We ran RPBE ΔSCF on r2SCAN+rVV10 geometries on a surface Ti atom (bonded to 5 N, and to C of the adsorbate; level with the adsorbate-free surface's top heavy atom; one of 2 alike) beside reacted NiCp2 (split into C5H5Ni (on N) and C5H5 (on Ti)) on clean (100)-oriented TiN surface (coverage 0.86 per nm²) (remark: its lab check passed, but had no case like this; its calibration, in a metal, may not carry over; other products may be lower) and found that its BE(Ti 2p3/2) relative to the Fermi edge with single-line experimental calibration is 454.93 eV.